With binary-encounter-Bethe (BEB) theory on Hartree-Fock orbitals with an ωB97M-V threshold, we obtain for gaseous SnHMe3 (name: hydridotrimethyltin) (remark: not checked against measurements) a total electron-impact ionization cross section Q_ion(10 eV) of 0.0368 Å², a total electron-impact ionization cross section Q_ion(12 eV) of 0.770 Å², a total electron-impact ionization cross section Q_ion(15 eV) of 2.10 Å², a total electron-impact ionization cross section Q_ion(20 eV) of 5.50 Å², a total electron-impact ionization cross section Q_ion(30 eV) of 9.95 Å² and a total electron-impact ionization cross section Q_ion(50 eV) of 13.2 Å². With binary-encounter-Bethe (BEB) theory on Hartree-Fock orbitals with an ωB97M-V threshold, we obtain for gaseous AlHCl (name: chlorohydridoaluminium) (remark: not checked against measurements) a total electron-impact ionization cross section Q_ion(10 eV) of 0.334 Å², a total electron-impact ionization cross section Q_ion(12 eV) of 0.666 Å², a total electron-impact ionization cross section Q_ion(15 eV) of 1.68 Å², a total electron-impact ionization cross section Q_ion(20 eV) of 3.57 Å², a total electron-impact ionization cross section Q_ion(30 eV) of 5.69 Å² and a total electron-impact ionization cross section Q_ion(50 eV) of 6.96 Å². With binary-encounter-Bethe (BEB) theory on Hartree-Fock orbitals with an ωB97M-V threshold, we obtain for gaseous MgCl(NH2) (name: amidochloromagnesium) (remark: not checked against measurements) a total electron-impact ionization cross section Q_ion(10 eV) of 0.107 Å², a total electron-impact ionization cross section Q_ion(12 eV) of 0.427 Å², a total electron-impact ionization cross section Q_ion(15 eV) of 1.71 Å², a total electron-impact ionization cross section Q_ion(20 eV) of 3.86 Å², a total electron-impact ionization cross section Q_ion(30 eV) of 6.46 Å² and a total electron-impact ionization cross section Q_ion(50 eV) of 8.37 Å². With binary-encounter-Bethe (BEB) theory on Hartree-Fock orbitals with an ωB97M-V threshold, we obtain for gaseous AlCl2(NHMe) (name: dichloro(methylamido)aluminium) (remark: not checked against measurements) a total electron-impact ionization cross section Q_ion(10 eV) of 0.0625 Å², a total electron-impact ionization cross section Q_ion(12 eV) of 0.337 Å², a total electron-impact ionization cross section Q_ion(15 eV) of 1.58 Å², a total electron-impact ionization cross section Q_ion(20 eV) of 4.80 Å², a total electron-impact ionization cross section Q_ion(30 eV) of 9.26 Å² and a total electron-impact ionization cross section Q_ion(50 eV) of 12.9 Å². Calculations on gaseous Si(NMe2)(OMe) (name: (dimethylamido)(methoxo)silicon) with binary-encounter-Bethe (BEB) theory on Hartree-Fock orbitals with an ωB97M-V threshold (remark: not checked against measurements) yield a total electron-impact ionization cross section Q_ion(10 eV) of 0.335 Å², a total electron-impact ionization cross section Q_ion(12 eV) of 1.05 Å², a total electron-impact ionization cross section Q_ion(15 eV) of 2.34 Å², a total electron-impact ionization cross section Q_ion(20 eV) of 5.35 Å², a total electron-impact ionization cross section Q_ion(30 eV) of 10.1 Å² and a total electron-impact ionization cross section Q_ion(50 eV) of 14.1 Å². Calculations on gaseous SiMe3(SMe) (name: (methanethiolato)trimethylsilane) with binary-encounter-Bethe (BEB) theory on Hartree-Fock orbitals with an ωB97M-V threshold (remark: not checked against measurements) yield a total electron-impact ionization cross section Q_ion(10 eV) of 0.326 Å², a total electron-impact ionization cross section Q_ion(12 eV) of 0.956 Å², a total electron-impact ionization cross section Q_ion(15 eV) of 2.67 Å², a total electron-impact ionization cross section Q_ion(20 eV) of 7.03 Å², a total electron-impact ionization cross section Q_ion(30 eV) of 13.1 Å² and a total electron-impact ionization cross section Q_ion(50 eV) of 17.8 Å². Calculations on gaseous Sn(OH)(OiPr) (name: hydroxo(isopropoxo)tin) with binary-encounter-Bethe (BEB) theory on Hartree-Fock orbitals with an ωB97M-V threshold (remark: not checked against measurements) yield a total electron-impact ionization cross section Q_ion(10 eV) of 0.101 Å², a total electron-impact ionization cross section Q_ion(12 eV) of 0.493 Å², a total electron-impact ionization cross section Q_ion(15 eV) of 1.72 Å², a total electron-impact ionization cross section Q_ion(20 eV) of 4.85 Å², a total electron-impact ionization cross section Q_ion(30 eV) of 9.57 Å² and a total electron-impact ionization cross section Q_ion(50 eV) of 13.6 Å². Calculations on gaseous SeH(vinyl) (name: hydrido(vinyl)selenium) with binary-encounter-Bethe (BEB) theory on Hartree-Fock orbitals with an ωB97M-V threshold (remark: not checked against measurements) yield a total electron-impact ionization cross section Q_ion(10 eV) of 0.339 Å², a total electron-impact ionization cross section Q_ion(12 eV) of 0.830 Å², a total electron-impact ionization cross section Q_ion(15 eV) of 2.08 Å², a total electron-impact ionization cross section Q_ion(20 eV) of 4.17 Å², a total electron-impact ionization cross section Q_ion(30 eV) of 6.99 Å² and a total electron-impact ionization cross section Q_ion(50 eV) of 9.08 Å². Calculations on gaseous GeMe2F (name: fluorodimethylgermanium) with binary-encounter-Bethe (BEB) theory on Hartree-Fock orbitals with an ωB97M-V threshold (remark: not checked against measurements) yield a total electron-impact ionization cross section Q_ion(10 eV) of 0.255 Å², a total electron-impact ionization cross section Q_ion(12 eV) of 0.545 Å², a total electron-impact ionization cross section Q_ion(15 eV) of 1.15 Å², a total electron-impact ionization cross section Q_ion(20 eV) of 3.14 Å², a total electron-impact ionization cross section Q_ion(30 eV) of 6.30 Å² and a total electron-impact ionization cross section Q_ion(50 eV) of 9.01 Å². With binary-encounter-Bethe (BEB) theory on Hartree-Fock orbitals with an ωB97M-V threshold, we obtain for gaseous SeMe2 (name: dimethylselenium) (remark: not checked against measurements) a total electron-impact ionization cross section Q_ion(10 eV) of 0.512 Å², a total electron-impact ionization cross section Q_ion(12 eV) of 1.15 Å², a total electron-impact ionization cross section Q_ion(15 eV) of 2.34 Å², a total electron-impact ionization cross section Q_ion(20 eV) of 4.67 Å², a total electron-impact ionization cross section Q_ion(30 eV) of 7.83 Å² and a total electron-impact ionization cross section Q_ion(50 eV) of 10.1 Å². Calculations on gaseous TeF (name: tellurium monofluoride) with binary-encounter-Bethe (BEB) theory on Hartree-Fock orbitals with an ωB97M-V threshold (remark: not checked against measurements) yield a total electron-impact ionization cross section Q_ion(10 eV) of 0.177 Å², a total electron-impact ionization cross section Q_ion(12 eV) of 0.741 Å², a total electron-impact ionization cross section Q_ion(15 eV) of 1.55 Å², a total electron-impact ionization cross section Q_ion(20 eV) of 2.69 Å², a total electron-impact ionization cross section Q_ion(30 eV) of 4.28 Å² and a total electron-impact ionization cross section Q_ion(50 eV) of 5.39 Å². With binary-encounter-Bethe (BEB) theory on Hartree-Fock orbitals with an ωB97M-V threshold, we obtain for gaseous PhCHO (name: benzaldehyde) (remark: not checked against measurements) a total electron-impact ionization cross section Q_ion(10 eV) of 0.116 Å², a total electron-impact ionization cross section Q_ion(12 eV) of 0.764 Å², a total electron-impact ionization cross section Q_ion(15 eV) of 1.97 Å², a total electron-impact ionization cross section Q_ion(20 eV) of 4.74 Å², a total electron-impact ionization cross section Q_ion(30 eV) of 9.42 Å² and a total electron-impact ionization cross section Q_ion(50 eV) of 13.7 Å². Calculations on gaseous [GaI3]2 (name: gallium triiodide dimer) with binary-encounter-Bethe (BEB) theory on Hartree-Fock orbitals with an ωB97M-V threshold (remark: not checked against measurements) yield a total electron-impact ionization cross section Q_ion(10 eV) of 0.190 Å², a total electron-impact ionization cross section Q_ion(12 eV) of 2.88 Å², a total electron-impact ionization cross section Q_ion(15 eV) of 9.38 Å², a total electron-impact ionization cross section Q_ion(20 eV) of 18.4 Å², a total electron-impact ionization cross section Q_ion(30 eV) of 28.2 Å² and a total electron-impact ionization cross section Q_ion(50 eV) of 33.9 Å². With binary-encounter-Bethe (BEB) theory on Hartree-Fock orbitals with an ωB97M-V threshold, we obtain for gaseous SeH(SMe) (name: hydrido(methanethiolato)selenium) (remark: not checked against measurements) a total electron-impact ionization cross section Q_ion(10 eV) of 0.231 Å², a total electron-impact ionization cross section Q_ion(12 eV) of 1.07 Å², a total electron-impact ionization cross section Q_ion(15 eV) of 2.59 Å², a total electron-impact ionization cross section Q_ion(20 eV) of 5.25 Å², a total electron-impact ionization cross section Q_ion(30 eV) of 8.62 Å² and a total electron-impact ionization cross section Q_ion(50 eV) of 11.0 Å². Calculations on gaseous EtCpH (name: 1-ethylcyclopentadiene) with binary-encounter-Bethe (BEB) theory on Hartree-Fock orbitals with an ωB97M-V threshold (remark: not checked against measurements) yield a total electron-impact ionization cross section Q_ion(10 eV) of 0.475 Å², a total electron-impact ionization cross section Q_ion(12 eV) of 1.03 Å², a total electron-impact ionization cross section Q_ion(15 eV) of 2.40 Å², a total electron-impact ionization cross section Q_ion(20 eV) of 5.79 Å², a total electron-impact ionization cross section Q_ion(30 eV) of 11.0 Å² and a total electron-impact ionization cross section Q_ion(50 eV) of 15.5 Å². With binary-encounter-Bethe (BEB) theory on Hartree-Fock orbitals with an ωB97M-V threshold, we obtain for gaseous GaCl(NEt2) (name: chloro(diethylamido)gallium) (remark: not checked against measurements) a total electron-impact ionization cross section Q_ion(10 eV) of 0.265 Å², a total electron-impact ionization cross section Q_ion(12 eV) of 0.747 Å², a total electron-impact ionization cross section Q_ion(15 eV) of 2.45 Å², a total electron-impact ionization cross section Q_ion(20 eV) of 6.53 Å², a total electron-impact ionization cross section Q_ion(30 eV) of 12.4 Å² and a total electron-impact ionization cross section Q_ion(50 eV) of 17.4 Å².